Computed values

At the vdW-DF-cx level, cubic F3 Hg1 In1 in Pm-3m shows a calculated minimum direct energy gap of 3.221 eV.

Experimentally, Cu2ZnSnSe4 (I-4) has a band gap of 1.0 eV (tetragonal). At the HISS level, kesterite Cu2ZnSnSe4 in I-4 shows a calculated electronic band gap of 1.42 eV.

At the WC level, MgCuF4 in P21/c shows a calculated electronic band gap of 0.52 eV.

According to WC, LaYCN2O2 in P3m1 has an average volume per atom of 15.0 Å3/atom.

At the r2SCAN+D3(BJ)-ATM level, monoclinic Cs4 S4 Se1 Te1 in Cm shows a static k value of 7.7.

At the DFT-r2SCAN level, orthorhombic Ag1 As1 Na2 in Cmcm (remark: without LO-TO splitting) shows a maximum zone-center phonon frequency (no LO-TO splitting) of 242 1/cm.

At the DFT-HSE06 level, orthorhombic Hg1 S1 Te1 Zn1 in I212121 shows a calculated minimum direct energy gap of 1.188 eV.

At the HISS level, cubic Hf1 O8 Zn6 in Fm-3m shows a calculated minimum direct energy gap of 4.049 eV, a directionally averaged hole effective mass (harmonic mean) of 0.809 m_e, an arithmetic mean of the Voigt and Reuss shear moduli of 64.08 GPa, an aggregate Young's modulus Y (VRH) of 170.0 GPa, a C11 of 215.1 GPa and a C12 of 137.2 GPa.